Computed values

compound, theory, interatomic distance from selenium to the oxygen atom of the leaving ligand in the reactant [Å], Wiberg-Mayer bond order to the leaving group (total), inverse compliance constant of the breaking bond [N/m], q_Bader(leaving ligand) in the reactant [e], non-ZPE-corrected dissociation energy to fragments in their unrelaxed geometries [kJ mol⁻¹]
gas-phase reaction SeMe(OMe) → SeMe + OMe, PBE0-D3(BJ), 1.797, 0.87, 343, -0.49, 239